DFT results

* silver antimony disulfide in Pnma, #62: HSE06 d_max from Ag to its first coordination shell 2.609 Å
* AgCuSe6 in C2/m, -1% biaxial strain in the (100) plane: r²SCAN+rVV10 d_max from Ag to its first coordination shell 2.636 Å, strain perpendicular to the (100) plane 1.151 %